Simulation summary

At the hybrid DFT (HSE06) level, HfO2 in C2/m shows a calculated E_gap of 6.36 eV. In experiments on HfO2 (phase not stated), the band gap is 5.68 eV. At the DD-r2SCANH with spin-orbit coupling level, α-Hg3S2Cl2 in I213 shows a calculated E_gap of 3.74 eV. As measured, it has a band gap of 2.56 eV (indirect). According to an optimally tuned hybrid with spin-orbit coupling, KAlTe2 in I-42d has a calculated E_gap of 3.69 eV. At the hybrid DFT (HSE06) level, LiI in P63/mmc shows a calculated E_gap of 5.25 eV. In the lab, LiI (rock salt, Fm-3m) shows a band gap of 6.1 eV (mostly low-temperature values).